W/InAlP2 (110) contact
functional: r²SCAN
interfacial energy: 1.58 J m⁻²

Ho/BP (110) contact
functional: r²SCAN
interfacial energy: -1.99 J m⁻²

ZrSi2/AlAs (110) contact
functional: r²SCAN
interfacial energy: 0.899 J m⁻²

VSi2 on CdS(10-10)
functional: r²SCAN
interfacial energy: 1.63 J m⁻²

Ti2AlN on Cd2SeTe(001)
functional: r²SCAN
interfacial energy: -0.812 J m⁻²

Rh/CdTe (001) contact
functional: r²SCAN
interfacial energy: 0.751 J m⁻²

HfGe2 on InAs(001)
functional: r²SCAN
interfacial energy: 0.0592 J m⁻²

NiGa/GaAs (110) contact
functional: r²SCAN
interfacial energy: 0.986 J m⁻²

Mo/BeTe (001) contact
functional: r²SCAN
interfacial energy: 1.80 J m⁻²

Sr on Ge(001)
functional: r²SCAN
interfacial energy: -1.69 J m⁻²

Y3Ge5/In2AsP (001) contact
functional: r²SCAN
interfacial energy: -0.384 J m⁻²

Ti2AlC/InAlP2 (001) contact
functional: r²SCAN
interfacial energy: -0.250 J m⁻²